Simulation summary

We ran transition-state theory on r2SCAN+rVV10 on the reaction O-H* + MoO2Cl2 → O-MoO2Cl* + HCl at a full inhibitor layer of butylphosphonic acid (bound by BuPO3H2 → PC4H10O3* + H*; 2.8 per nm²) on wurtzite CoO(0001) with 5.7 bridging OH per nm² (a model of cobalt's native oxide) (1.40 nm² cell, gas at 10 Pa) (remark: not checked against measurements; other bonds change too; with estimated vibrations) and found that its activation energy from the local Arrhenius slope for gaseous product desorption at 400 °C is 0.49 eV, its log10 of the prefactor of desorption of the gaseous product in s⁻¹ at 400 °C is 16.7 and its log10 of the desorption rate constant of the gaseous product in s⁻¹ at 400 °C is 13.1.
When the reaction Ru(tmm)(CO)3 → Ru(tmm)(CO)2* + CO (Ru(tmm)(CO)3 = tricarbonyl(trimethylenemethane)ruthenium) at a full inhibitor layer of (dimethylamino)dimethyl(octyl)silane (bound by SiMe2(nOct)(NMe2) + H* → SiC10H23* + C2H7N; 2.8 per nm²), less one molecule per cell, on a-SiO₂ slab with 4.1 surface OH per nm² (lateral cell area 1.45 nm², under 10 Pa of gas) is calculated with transition-state theory on rev-vdW-DF2//r2SCAN+rVV10 (remark: not checked against measurements; an unconfirmed saddle; one patch of a glass that a learned potential made; the reference layer relaxed to a lower form; the separated products may be too high; the slab has a lower form; with estimated vibrations), the log10 of the net turnover frequency in s⁻¹ at 150 °C, neglecting competing reactions is -17.5, the log10 of the net turnover frequency in s⁻¹ at 250 °C, neglecting competing reactions is -14.5 and the log10 of the net turnover frequency in s⁻¹ at 350 °C, neglecting competing reactions is -12.4.
We ran transition-state theory on rev-vdW-DF2//r2SCAN+rVV10 on the reaction [C2H2N3]* + Ru(tmm)(CO)3 → [C2H2N3]Ru(tmm)(CO)2* + CO (Ru(tmm)(CO)3 = tricarbonyl(trimethylenemethane)ruthenium) at a full inhibitor layer of 1,2,4-triazole (bound by triazole → C2H2N3* + ½ H2; 5.4 per nm²), less one molecule per cell, on bare (111) face of copper (lateral cell area 1.48 nm², under 10 Pa of gas) (remark: not checked against measurements; a spectator ligand has slipped on or left its metal; an unconfirmed saddle; its electronic state is in doubt; the top may be a constrained point on the way into the layer; with estimated vibrations) and found that its log10 of the net turnover frequency in s⁻¹ at 150 °C, neglecting competing reactions is -13.1, its log10 of the net turnover frequency in s⁻¹ at 250 °C, neglecting competing reactions is -10.8 and its log10 of the net turnover frequency in s⁻¹ at 350 °C, neglecting competing reactions is -9.2.
We ran HSE06-D3(BJ)//r2SCAN+rVV10 on the reaction O-H* + MoF6 → O-MoF5* + HF on Si0.5Ge0.5(100), with OH on each dimer's Si and H on its Ge, on alternate sides of the row (1.22 nm² cell) (remark: not checked against measurements; one random arrangement of the alloy) and found that its E(separated products) − E(separated reactants) is -1.00 eV.